Simulation summary

Within N12, Co7Ni2 [Immm, #71] (+2% isotropic strain within the (100) plane) is found to have a density of states within about 0.2 eV of the Fermi level of 1.171 states/eV per atom, a spin polarisation near the Fermi level of -76.02 % and a largest spin moment on one atom of 1.620 μB.

Ge2Te [Cmcm] was studied in mBEEF, where its density of states within about 0.2 eV of the Fermi level equals 0.101 states/eV per atom.

Mn2WGe [P4/mmm, #123] (+2.25% isotropic strain within the (001) plane) was studied in HSE06, where its density of states within about 0.2 eV of the Fermi level equals 0.149 states/eV per atom.

Pt2MoTe6 [C2/m, #12] was studied in r2SCAN+rVV10, where its density of states within about 0.2 eV of the Fermi level equals 0.271 states/eV per atom, its spin polarisation near the Fermi level equals 26.89 % and its largest spin moment on one atom equals 2.273 μB.

Within r2SCAN+SOC, Ir3Ge [Pm-3m, #221] (in the unit cell of Ni3Ge) is found to have a density of states within about 0.2 eV of the Fermi level of 0.725 states/eV per atom.

Within BLYP, Sn2NiCuAg4 [Pm, #6] (-0.5% [100] uniaxial strain) (remark: doubtful: it relaxed to a cell whose proportions differ from the given one's by over 8%) is found to have a density of states within about 0.2 eV of the Fermi level of 0.394 states/eV per atom, an energy relative to the unstrained cell of 0.030 meV/atom and a uniaxial stress, positive in tension of -0.114 GPa.

VTi3B4 [Cm, #8] (+1.5% [100] uniaxial strain) was studied in optB88-vdW, where its density of states within about 0.2 eV of the Fermi level equals 0.493 states/eV per atom.

Within PBEsol+SOC, TiN is found to have a density of states within about 0.2 eV of the Fermi level of 0.402 states/eV per atom and a mean Fermi velocity of 7.359 10⁵ m/s.

Within AM05, Fe [Fm-3m, #225] is found to have a density of states within about 0.2 eV of the Fermi level of 1.622 states/eV per atom, a mean Fermi velocity of 3.762 10⁵ m/s and a spin polarisation near the Fermi level of -7.14 %.

AlBi3O [Pm-3m, #221] was studied in LDA, where its density of states within about 0.2 eV of the Fermi level equals 0.656 states/eV per atom.

Co2VTa [P21/m, #11] was studied in r2SCAN, where its density of states within about 0.2 eV of the Fermi level equals 0.579 states/eV per atom.

Within optB88-vdW, Ni3Co4Ag [P3m1, #156] (-1.5% isotropic strain within the (0001) plane) is found to have a density of states within about 0.2 eV of the Fermi level of 1.020 states/eV per atom, a spin polarisation near the Fermi level of -66.77 % and a largest spin moment on one atom of 1.634 μB.

Within LDA, HfTiSe4 [C2/m] is found to have a density of states within about 0.2 eV of the Fermi level of 0.220 states/eV per atom.

Ga2PAs [P4/mmm, #123] (in the unit cell of In2PAs) was studied in PBEsol (remark: doubtful), where its density of states within about 0.2 eV of the Fermi level equals 0.611 states/eV per atom.

Nb2Ti2CN [P3m1, #156] was studied in MS1, where its density of states within about 0.2 eV of the Fermi level equals 0.648 states/eV per atom.

Within WC, Sn3S [P6322] (remark: doubtful) is found to have a density of states within about 0.2 eV of the Fermi level of 0.516 states/eV per atom.

Within LDA, CrMoAs2 [Pmc21] is found to have a density of states within about 0.2 eV of the Fermi level of 0.887 states/eV per atom.

Nb5V3 [P4/mmm, #123] (in the unit cell of V3Mo5) was studied in MS2, where its density of states within about 0.2 eV of the Fermi level equals 1.482 states/eV per atom.

Within r2SCAN, CrSn3 [I4/mmm] is found to have a density of states within about 0.2 eV of the Fermi level of 0.462 states/eV per atom and a spin polarisation near the Fermi level of 12.16 %.

Within PBEsol+SOC, Rb2UBr6 [Fm-3m] (remark: doubtful) is found to have a density of states within about 0.2 eV of the Fermi level of 0.704 states/eV per atom.

Ca4Ni4Cd [C2/m] was studied in HSE06, where its density of states within about 0.2 eV of the Fermi level equals 0.362 states/eV per atom.

ReTe2 [P-3m1, #164] was studied in LDA, where its density of states within about 0.2 eV of the Fermi level equals 0.853 states/eV per atom, its mean Fermi velocity equals 2.828 10⁵ m/s, its spin polarisation near the Fermi level equals 41.50 % and its largest spin moment on one atom equals 0.839 μB.

Within PBEsol, GaHgGd [P63/mmc, #194] is found to have a density of states within about 0.2 eV of the Fermi level of 0.598 states/eV per atom, a spin polarisation near the Fermi level of -20.27 % and a largest spin moment on one atom of 6.893 μB.

Within PBEsol, NiYb2BaO5 [Immm, #71] (remark: 4f moments left out) is found to have a density of states within about 0.2 eV of the Fermi level of 0.300 states/eV per atom, a spin polarisation near the Fermi level of -67.36 % and a largest spin moment on one atom of 0.880 μB.